Simulation summary

compound & system & theory & remark & result \\
\hline
atomic H adsorbed on fluorinated α-Al2O3(1-102), with 8.2 terminal F and 8.2 bridging F per nm² & coverage 0.82 per nm² & RPBE-D3//r²SCAN+rVV10 & not checked against measurements; the surface is metastable, as it has a lower form & adsorbate binding energy E$_{b}$ (more negative = stronger binding) -0.05 eV; adsorption energy E$_{ads}$, with ½ E(H$_{2}$) as the adsorbate reference 2.24 eV \\
monoclinic hafnia & vanadium incorporated on the Hf sublattice, total magnetization (μB): 0 for q = +1, 1 for q = 0 & HSE06 & - & ε(+/0) − E$_{v}$ 1.59 eV; E$_{c}$ − ε(+/0) 4.13 eV \\
amorphous CaMgSi2O6 & reaction Si-O + H2O → Si-OH + H-O of one molecule with one Si-O bond, at one 1.68 Å bond picked as typical, with the attacked Si bonded to 4 O, and the leaving O to 2 Si and 1 Ca at angles of 89° and 124° to the bond & rev-vdW-DF2 on r²SCAN+rVV10 geometries & barely checked against measurements; a learned potential made the glass; other bonds change too; probably about 0.2 eV too low, to judge by coupled cluster on molecules; the search is unsure in glasses with a metal; includes the molecule's move from another atom, where it may react more easily & E$_{act}$ with respect to the molecule's most favorable state next to the bond 0.75 eV \\
diamond-cubic germanium & O in an interstitial position, lowest-energy structure taken separately for each charge & HSE06 & - & relaxation volume in charge state 0 14.0 Å³; (dE_f/dε_∥)_min over orientations, (001) biaxial strain, tension positive, q = 0 -84 meV/%; maximum dE_f/dε over defect orientations for biaxial tensile strain in the (001) plane, charge state 0 -79 meV/%; minimum ∂E$_{form}$/∂ε over orientations, uniaxial tension along [110] with lateral relaxation, charge state 0 -79 meV/%; rate of change of the formation energy with uniaxial-stress tensile strain along [110], q = 0, highest value over orientations -1 meV/% \\
AlMeCl2 adsorbed on Si(100)-(2×1), with one Cl on each dimer atom & molecular adsorption, coverage 0.85 nm⁻² & r²SCAN+rVV10 & at best metastable, as a reacted form is lower in r2SCAN+rVV10 & E$_{def}$,surf 0.04 eV; adsorbate distortion energy 0.06 eV; ΔE$_{int}$ of the deformed adsorbate and slab -0.53 eV; E$_{c}$^nl contribution to E$_{ads}$ -0.25 eV \\
single Rh adatom on Rh(111) with 3% in-plane biaxial compression & - & transition-state theory on r²SCAN+rVV10 with PBEsol's prefactor & not checked against measurements; the program warned about an electronic state; the slab's magnetism may be an artefact & rate constant k$_{hop}$(25 °C) per path, easiest direction 1.2e+10 s⁻¹; rate constant k$_{hop}$(100 °C) per path, easiest direction 3.4e+10 s⁻¹ \\
gas-phase reaction MoO2Br2 + SiF(OSiH3)3 → MoO(OSi(OSiH3)3)Br2F & second reactant: a molecular model of a fluoride; surface modeled: silica & ωB97X-D3(BJ) & - & q(Mo) (Hirshfeld, reactant 1) 0.83 e; reacting Si-F bond distance in reactant 2 1.58 angstrom; Mayer bond order of the second reactant's reacting silicon–fluorine bond 1.22; Hirshfeld charge q(Si) at the reaction centre of the second reactant 0.63 e \\
gaseous ReF2⁻ & quintet, anion of: rhenium difluoride & ωB97X-D3(BJ) & - & Re Hirshfeld charge -0.23 e; Hirshfeld charge per F atom -0.39 e; Hirshfeld spin on Re 3.75; Hirshfeld spin on each F 0.13 \\